1. tetragonal TaSbO5 (space group No. 107): SCAN calculated band-gap energy 2.42 eV
2. double perovskite WMgSr2O6 (space group No. 87), biaxially strained by -1.2% in the (001) plane: PBE0@PBE calculated band-gap energy 5.49 eV; vs experiment: unstrained WMgSr2O6 (I4/m): optical gap = 3.6 eV (onset of absorption, approximate)
3. rhombohedral Ga3ScO6 (space group No. 146), in the AlGa3O6 lattice: PBE calculated band-gap energy 3.86 eV
4. ε-FeSi (space group No. 198): WC (remark: doubtful: the gap is so narrow that the bands may be crossed or inverted) calculated band-gap energy 0.14 eV; vs experiment: band gap = 0.06 eV (ε, B20)